DFT results

Q: What does r²SCAN+rVV10 give for C₉H₁₁NO₃S (P2₁/m, #11)?
A: The energy of formation is -0.26 eV per atom.

Task: estimate the r2SCAN meta-GGA result for Mg2 S1 Se1 (P4̄m2, #115).
Answer: bulk over shear modulus 2.81, longitudinal sound speed 5.44 km/s, transverse sound speed 2.67 km/s, mean sound speed 3.00 km/s, Debye temperature 308 K and minimum lattice thermal conductivity 0.71 W/(m K)